First-principles data

At the HSE06 level, the (101) surface of tetragonal MoCuAl4 intermetallic (space group P4/mmm) (10.1 Å slab) shows a calculated band gap Eg of 0.0 eV. According to SevenNet-l3i5 (machine-learned potential), monoclinic SnAsTe3 (space group P21/m) (remark: doubtful: it relaxed to a cell whose proportions differ from the given one's by over 8%) has a ΔEf of -0.1 eV/atom.